rev-vdW-DF2 gives the reaction Ru(cymene)(chd)(g) + 23/2 O3(g) → Ru(s) + 16 CO2(g) + 17/2 H2(g) + 5/2 H2O(g) (chd: 1,3-cyclohexadiene, cymene: p-cymene) (remark: this method missed its lab check, putting depositions too far uphill) a reaction energy (electronic) of -82.91 eV, a reaction free energy ΔG(T = 200 °C, p_i = 1 bar for each gas) of -93.00 eV, a reaction free energy ΔG(T = 300 °C, p_i = 1 bar for each gas) of -94.88 eV and a reaction free energy ΔG(T = 400 °C, p_i = 1 bar for each gas) of -96.76 eV. r²SCAN+rVV10//rev-vdW-DF2 gives the reaction Co(EtCp)2(g) + 28 H2O(g) → Co(s) + 14 CO2(g) + 37 H2(g) (remark: this method missed its lab check, putting depositions too far uphill) a reaction energy (electronic) of 16.24 eV, a reaction free energy ΔG(T = 200 °C, p_i = 1 bar for each gas) of -1.38 eV, a reaction free energy ΔG(T = 300 °C, p_i = 1 bar for each gas) of -3.69 eV and a reaction free energy ΔG(T = 400 °C, p_i = 1 bar for each gas) of -6.10 eV. r²SCAN+rVV10//rev-vdW-DF2 predicts that the reaction Pt(acac)2(g) + 5 H2(g) → Pt(s) + 4 CO(g) + 6 CH4(g) (acac: acetylacetonate) (remark: this method missed its lab check, putting depositions too far uphill) has a reaction energy (electronic) of -1.46 eV, a reaction free energy ΔG(T = 200 °C, p_i = 1 bar for each gas) of -4.57 eV, a reaction free energy ΔG(T = 300 °C, p_i = 1 bar for each gas) of -5.27 eV and a reaction free energy ΔG(T = 400 °C, p_i = 1 bar for each gas) of -5.94 eV. r²SCAN+rVV10//rev-vdW-DF2 gives the reaction Ni(CH2CHCH2)Cp(g) + 3 CH3CH(CH3)OH(g) → Ni(s) + 3 CH3C(CH3)O(g) + 8/3 CH3CHCH2(g) (remark: this method missed its lab check, putting depositions too far uphill) a reaction energy (electronic) of 0.11 eV, a reaction free energy ΔG(T = 200 °C, p_i = 1 bar for each gas) of -1.85 eV, a reaction free energy ΔG(T = 300 °C, p_i = 1 bar for each gas) of -2.21 eV and a reaction free energy ΔG(T = 400 °C, p_i = 1 bar for each gas) of -2.57 eV. optB88-vdW//rev-vdW-DF2 predicts that the reaction 1/2 [Cu(Me-amd)]2(g) + HCOOH(g) → Cu(s) + HMe-amd(g) + CO2(g) + 1/2 H2(g) (HMe-amd: N,N'-dimethylacetamidine, Me-amd: N,N'-dimethylacetamidinate) (remark: this method missed its lab check, putting depositions too far uphill) has a reaction energy (electronic) of -0.66 eV, a reaction free energy ΔG(T = 200 °C, p_i = 1 bar for each gas) of -1.44 eV, a reaction free energy ΔG(T = 300 °C, p_i = 1 bar for each gas) of -1.58 eV and a reaction free energy ΔG(T = 400 °C, p_i = 1 bar for each gas) of -1.72 eV. r²SCAN+rVV10//rev-vdW-DF2 gives the net process consuming one WCl5(g) and 5/4 Si2H6(g) and releasing 5/2 SiCl2(g) and 15/4 H2(g) per atom of solid W deposited (remark: this method missed its lab check, putting depositions too far uphill) a reaction energy (electronic) of 0.82 eV, a reaction free energy ΔG(T = 200 °C, p_i = 1 bar for each gas) of -1.83 eV, a reaction free energy ΔG(T = 300 °C, p_i = 1 bar for each gas) of -2.32 eV and a reaction free energy ΔG(T = 400 °C, p_i = 1 bar for each gas) of -2.82 eV. RPBE//rev-vdW-DF2 gives the reaction 3 Al(CH3CH(CH2)CH3)3(g) + Zr(N(CH3)2)3Cp(g) → ZrAl3(s) + 7/6 CH3CH(CH3)CH3(g) + 47/6 CH3C(CH2)CH3(g) + 3 CH3NCH2(g) + 5/3 CH3CCH(g) + 4 H2(g) (remark: this method missed its lab check, putting depositions too far uphill) a reaction energy (electronic) of 7.51 eV, a reaction free energy ΔG(T = 200 °C, p_i = 1 bar for each gas) of -3.81 eV, a reaction free energy ΔG(T = 300 °C, p_i = 1 bar for each gas) of -5.85 eV and a reaction free energy ΔG(T = 400 °C, p_i = 1 bar for each gas) of -7.90 eV. optB88-vdW//rev-vdW-DF2 gives the net deposition reaction ZrCl4 (g) + 4⁄3 Si3H8 (g) -> ZrSi2 (s) + 2 SiCl2 (g) + 16⁄3 H2 (g) (remark: this method missed its lab check, putting depositions too far uphill) a reaction energy (electronic) of 2.89 eV, a reaction free energy ΔG(T = 200 °C, p_i = 1 bar for each gas) of 0.00 eV, a reaction free energy ΔG(T = 300 °C, p_i = 1 bar for each gas) of -0.53 eV and a reaction free energy ΔG(T = 400 °C, p_i = 1 bar for each gas) of -1.07 eV. rev-vdW-DF2 gives the reaction Ni(CH2CHCH2)Cp(g) + SiCl4(g) + 3 H2(g) → NiSi(s) + CpH(g) + CH3CHCH2(g) + 4 HCl(g) (remark: this method missed its lab check, putting depositions too far uphill) a reaction energy (electronic) of 0.97 eV, a reaction free energy ΔG(T = 200 °C, p_i = 1 bar for each gas) of 0.14 eV, a reaction free energy ΔG(T = 300 °C, p_i = 1 bar for each gas) of -0.06 eV and a reaction free energy ΔG(T = 400 °C, p_i = 1 bar for each gas) of -0.26 eV. RPBE//rev-vdW-DF2 predicts that the overall reaction 5 Ti[N(CH3)2]4(g) + 3 SiH3CH3(g) → Ti5Si3(s) + 20 CH3NCH2(g) + 13 H2(g) + 3 CH4(g) (remark: this method missed its lab check, putting depositions too far uphill) has a reaction energy (electronic) of 20.72 eV, a reaction free energy ΔG(T = 200 °C, p_i = 1 bar for each gas) of -0.83 eV, a reaction free energy ΔG(T = 300 °C, p_i = 1 bar for each gas) of -4.62 eV and a reaction free energy ΔG(T = 400 °C, p_i = 1 bar for each gas) of -8.44 eV.